DFT results

Crystal	System	Method	Remark	Result
H interstitial at SiO2/polar Al0.25Ga0.75N interfaces	2.4 Å into the amorphous SiO2 from interface 1, the metal face, (0001), of Al0.25Ga0.75N against SiO2, bonded to 1 O at charge +1, bonded to 1 Al + 1 Si at charge -1	TASK	one site in one model; a metastable level in HSE06; the H stays a proton, with its electrons on the stack's own atoms; its depth differs with its charge; the same calculation in HSE06 missed its lab check	energy of the 0/-1 transition level relative to the valence-band edge of Al0.25Ga0.75N 0.70 eV
an N vacancy with added H near the interface of Si3N4 on the polar faces of Al0.25Ga0.75N	1.2 Å into the amorphous Si3N4 from interface 1, the metal face, (0001), of Al0.25Ga0.75N against Si3N4	HSE06 hybrid DFT	one site in one model; one charge is only metastable; the glass itself may hold the carrier; the passivant doesn't stay bonded at the defect; its depth differs with its charge; this method missed its lab check	energy of the +4/+2 transition level relative to the valence-band edge of Al0.25Ga0.75N 0.61 eV; energy of the +3/+2 transition level relative to the valence-band edge of Al0.25Ga0.75N 0.38 eV